Calculated properties

According to r2SCAN+rVV10, H2 adsorbed on a full inhibitor layer of aniline (bound by aniline → C6H6N* + ½ H2; 2.0 per nm²) on bare W(110) (1.48 nm² cell) (remark: this method missed its lab check on layers' densities and losses; includes a rearrangement of the surface; the adsorbed molecule has a nearly broken bond) has a molecular adsorption energy (negative if bound) of -0.42 eV.